Calculated properties

cesium rubidium palladium selenide (CsRbPdSe2) [C2/m, no. 12] by HSEsol => calculated E_g 1.91 eV
ordered RuGe0.5Si0.5(001) [P21, no. 4], 9.5 Å film by DFT-r2SCAN => surface energy 2.31 J m-2
Rb2CdO2 [Pbcn], (001) surface, 12.6 Å film by DFT-HSE06 => E_vac − E_CBM 1.30 eV
Hf2TiGa2 [P4/mbm] by DFT-PBEsol => bulk modulus 131 GPa
La-Pt-Zn compound La6PtZn5 [Cmmm, no. 65], (100) surface plane, 7.8 Å film by DFT-r2SCAN => surface energy 0.85 J m-2
MoSi2-type Ti2Pd, Ti-site Nb (NbTi), 1 in 18 by HSE12s => electronic DOS in a window of about ±0.4 eV centered on the Fermi energy 0.541 states/eV per atom
Co-Fe-Pd-Ni compound CoFePdNi [P2/m, no. 10] by DFT-HSE06 => calculated E_g 0.00 eV
Pb3SeTe2 [Immm], (001) surface, 20.1 Å film by DFT-PBEsol => surface energy 0.41 J m-2
Al1 As2 In2 P1 [P1, no. 1], Al-site Si (SiAl) (next to 4 As), 1 in 4 by TM (remark: doubtful) => total spin moment per cell 0.219 μ_B, max. atomic spin moment m_s 0.029 μ_B
Ir-Cu compound Ir7Cu [Fm-3m, no. 225], Cu-site Au (AuCu), 1 in 4 by DFT-HSE06 => substitutional energy 1.33 eV
ilmenite-type ZnTiO3 [R-3], Be substituting for Zn, 1 in 8 by LC-ωPBE => calculated largest energy gap near the Fermi level 10.07 eV, calculated energy gap between occupied and unoccupied states 10.07 eV; vs expt.: undoped ZnTiO3 (R-3): band gap = 3.1 eV
vanadium molybdenum silicide (V2MoSi) [Ama2, no. 40], neutral Si vacancy (Vac_Si), 32-atom cell, from the pure elements by PET-OMat-S (machine-learned potential) => E_f 4.66 eV